First-principles data

SevenNet-l3i5 (machine-learned potential) predicts that C substituting for N (site 2 of 4) in Ti8N5 (P-4m2) (1 in 10) has an energy of substitution of 2.47 eV. DFT-PBE gives the point defect Se(Sb) in InAlPSb (R3m, no. 160) (site fraction 1/7) an energy of substitution of -0.85 eV. DFT-PBE predicts that the point defect Pb(Y) in YBiO4 (I41/amd, no. 141) (site fraction 1/4) has an energy of substitution of 7.22 eV. DFT-PBE gives the point defect Ir(Pt) in PtHg2GaPb2 (R-3m, no. 166) (site fraction 1/4) an energy of substitution of 1.15 eV. PET-MAD-S 1.6 (machine-learned potential) predicts that the point defect B(Si) in GeSiO4 (Cmmm, no. 65) (site fraction 1/8) has an energy of substitution of 5.45 eV. DFT-PBEsol predicts that Ta substituting for Zr in C15 ZrZn2 (Fd-3m) (1 in 8) has an energy of substitution of 0.83 eV. PBE+D3(BJ) predicts that P substituting for Se (next to 1 Bi and 2 Sb) in BiSbSe2I2 (Pmn21) (1 in 8) has an energy of substitution of 1.76 eV. PET-OMat-S (machine-learned potential) predicts that the point defect Ga(Ge) (next to 3 Ge and 1 Si) in Ge2Si (Pmn21, no. 31) (site fraction 1/16) has an energy of substitution of 0.26 eV.